Within DFT-PBEsol, a neutral iridium interstitial in iridium (27 atoms per supercell, pure elements as reference) is found to have an energy of formation of 11.7 eV.
A neutral vacant antimony site (4-fold site) in MgLaSb2 in P4/nmm, No. 129 (32 atoms per supercell, pure elements as reference) was studied in PET-OMat-S (machine-learned potential), where its energy of formation equals 2.3 eV.
Within r2SCAN+rVV10, a neutral oxygen interstitial in AuAg14Bi in Amm2, No. 38 (32 atoms per supercell, pure elements as reference) is found to have an energy of formation of 0.0 eV.
Within AM05, a neutral magnesium interstitial in Mg4Pd2Sn5 in P2/m, No. 10 (33 atoms per supercell, pure elements as reference) (remark: doubtful: it includes the strain energy of another functional's geometry) is found to have an energy of formation of 0.7 eV.
A neutral vacant scandium site (site 3 of 3) in Sc5AuAl4 in P4/mmm, No. 123 (40 atoms per supercell, pure elements as reference) was studied in DFT-PBEsol, where its energy of formation equals 1.5 eV.
Within DFT-PBEsol, a neutral vacant strontium site in Sr2BiF2 in I4/mmm, No. 139 (25 atoms per supercell, pure elements as reference) is found to have an energy of formation of 3.9 eV.
A neutral indium interstitial in InGa2AlS6 in C2/c, No. 15 (40 atoms per supercell, pure elements as reference) was studied in r2SCAN+D3(BJ)-ATM, where its energy of formation equals 2.5 eV.
A neutral oxygen interstitial in KGeO6I in P312, No. 149 (27 atoms per supercell, pure elements as reference) was studied in TPSS (remark: doubtful: it includes the strain energy of another functional's geometry), where its energy of formation equals 2.0 eV.
Within r2SCAN+rVV10, a neutral O interstitial in Fe4CoAl5 in P4/mmm (40-atom cell, from the pure elements) (remark: doubtful: it includes the strain energy of another functional's geometry) is found to have an energy of formation of -2.7 eV.
A neutral Sr vacancy (14-fold site) in Sr5Ge2Sb in Fmmm (32-atom cell, from the pure elements) was studied in DFT-r2SCAN, where its energy of formation equals 0.9 eV.
Within MACE-MPA-0+D3(BJ) (machine-learned potential), a neutral Hf interstitial in HfTi2SnS8 in P2/m (24-atom cell, from the pure elements) is found to have an energy of formation of -3.2 eV.
Within DFT-PBEsol, a neutral vacant copper site in CuIn2Se3Cl in P1, No. 1 (35 atoms per supercell, pure elements as reference) is found to have an energy of formation of 0.9 eV.
A neutral Al-on-Au antisite (9-fold site) in Sr2Au2Al in C2/m (30-atom cell, from the pure elements) was studied in DFT-PBEsol, where its energy of formation equals 1.1 eV.
A neutral oxygen interstitial in TiMo2NbS8 in Imm2, No. 44 (24 atoms per supercell, pure elements as reference) was studied in rVV10, where its energy of formation equals -0.8 eV.
A neutral Ru vacancy in RuSbP in Pmn21 (24-atom cell, from the pure elements) was studied in r2SCAN+rVV10, where its energy of formation equals 3.5 eV.
Within DFT-HSE06, neutral strontium on the barium site in Ba6Sr2Pd in Fm-3m, No. 225 (36 atoms per supercell, pure elements as reference) (remark: doubtful: it includes the strain energy of another functional's geometry) is found to have an energy of formation of 0.0 eV.